Simulation summary

Q: What does PET-OMat-S (machine-learned potential) give for orthorhombic Bi2In4SeS (space group F222, no. 22)?
A: The volume is 28 Å3/atom.